Computed values

Compound & Space group & Theory & Result \\
\hline
CuTl3Sb2Te2 & P-4m2 & DFT (PBEsol) & electronic density of states near the Fermi level (within about 0.2 eV) 0.161 states/eV per atom; Hill-averaged shear modulus G$_H$ 14.91 GPa; VRH Young's modulus 39.83 GPa; elastic tensor component C$_{11}$ 63.30 GPa; elastic tensor component C$_{12}$ 24.71 GPa; elastic tensor component C$_{13}$ 33.93 GPa \\
β-zirconium monosilicide & Cmcm & N12-SX & electronic density of states near the Fermi level (within about 0.2 eV) 0.197 states/eV per atom; average electron speed at the Fermi level 6.292 10⁵ m/s \\